Simulation summary

Formula	Space group	Case	Theory	Remark	Result
NdB3O6	C2/c	Cl on O's site, site 8f at 0.2 0.41 0.5	r2SCAN with HSE06 band edges	4f levels left out	trap level Et − Ev (−/+) 4.98 eV; trap depth Ec − Et (−/+) 2.40 eV
β-gallium sesquioxide	C2/m	S–Ti complex (S_{O}–Ti_{Ga})	HSE	-	pair binding energy (isolated defects minus complex) for S_{O}²⁺ + Ti_{Ga}⁺ ⇌ (S_{O}–Ti_{Ga})³⁺ -0.85 eV; pair binding energy (isolated defects minus complex) for S_{O}⁰ + Ti_{Ga}⁺ ⇌ (S_{O}–Ti_{Ga})⁺ -0.32 eV; pair binding energy (isolated defects minus complex) for S_{O}⁰ + Ti_{Ga}⁰ ⇌ (S_{O}–Ti_{Ga})⁰ -0.18 eV
Sr₂Co(BO₃)₂(001) surface	C2/m	top layer Sr, then 2 O	r2SCAN+U	-	magnetization integrated within the sphere around each topmost Co atom 2.62 Bohr magnetons
ordered W₀.₈₇₅Mo₀.₁₂₅Se₂	P6̄m2	W vacancy, site 1a at 0 0 0, in the growth that favours it most	r2SCAN+rVV10 with HSE06 band edges	-	defect formation energy at the valence band maximum (q = +2) 4.21 eV; defect formation energy at the valence band maximum (q = +1) 3.49 eV; defect formation energy at the valence band maximum (q = 0) 3.48 eV; defect formation energy at the valence band maximum (q = -1) 3.97 eV; defect formation energy at the valence band maximum (q = -2) 4.94 eV; defect formation energy at the valence band maximum (q = -3) 6.42 eV